Ca1 In1 P2 Rb1 (space group #115) by MACE-MPA-0 (machine-learned potential) → formation energy -0.5 eV per atom
C3 Ta2 Zr1 (space group #12) by PBEsol → density of states within about 0.4 eV of the Fermi level 0.284 states/eV per atom, energy relative to the P21/m order 1.687 meV/atom
Li3NbS4 (space group P-43m), +2.25% biaxial strain in the (001) plane by optB88-vdW → energy relative to the unstrained cell 2.751 meV/atom, mean in-plane stress, positive in tension 0.701 GPa
Ba1 Cr1 Sb2 (space group #139) by SevenNet-0 (machine-learned potential) → lowest optical phonon at the zone centre (negative if imaginary) -26.65 cm⁻¹
Cu2 Lu1 Si2 (space group #139) by PBEsol → volume 15 Å³ per atom
B2NP (space group R3m), +2% biaxial strain in the (0001) plane by LDA → calculated band gap 0.4 eV
Re1 S1 Se3 W1 (space group #156) by LDA (remark: doubtful: it includes the strain energy of another functional's geometry) → formation energy -0.4 eV per atom
In1 Mg10 Tl1 (space group #5) by PBEsol → density of states within about 0.4 eV of the Fermi level 0.387 states/eV per atom
K2PtC2 (space group P-3m1), +1.8% shear strain between [11-20] and [1-100] by HSE06@PBE → calculated band gap 1.6 eV
Al3 Cu3 Ni2 (space group #99) by PBEsol → density of states within about 0.2 eV of the Fermi level 0.398 states/eV per atom
H1 Nb1 (space group #139), biaxially strained by +0.75% in the (001) plane by PBEsol → volume 10 Å³ per atom
Au1 Li2 Mg3 (space group #164) by RPBE → density of states within about 0.2 eV of the Fermi level 0.350 states/eV per atom